Calculated properties

PbTe₃ (space group P4/mmm, No. 123) by WC → average volume per atom 32.2 Å³/atom
CaFeS₂O₈ (space group C2/m, No. 12) by MACE-MPA-0 (machine-learned potential) (remark: without LO-TO splitting) → maximum zone-center phonon frequency (no LO-TO splitting) 1141 cm-1
vanadium ditelluride (space group P3̄m1, No. 164) by BEEF-vdW (remark: doubtful: it relaxed to a cell whose proportions differ from the given one's by over 8%) → heat of formation -0.28 eV atom⁻¹
SrZn₄S₅ (space group C2/m, No. 12) by MACE-MPA-0 (machine-learned potential) (remark: without LO-TO splitting) → maximum zone-center phonon frequency (no LO-TO splitting) 320 cm-1
V₂PdAgS₄ (space group P3̄m1, No. 164) by r²SCAN (remark: doubtful: two programs disagree under PBEsol) → unit cell dimension c 15.18 Å, average distance from the Ag site to its 2 nearest neighbors 2.409 Å
Mg₂PbS₃ (space group P3̄m1, No. 164), +1% biaxial strain in the (0001) plane by GGA-PBEsol (remark: without LO-TO splitting) → maximum zone-center phonon frequency (no LO-TO splitting) 337 cm-1
LaPt₂Al₂B (space group P4/mmm, No. 123) by r²SCAN → heat of formation -0.73 eV atom⁻¹
TlSnCl3 (space group R-3) by HSE → theoretical band gap 4.09 eV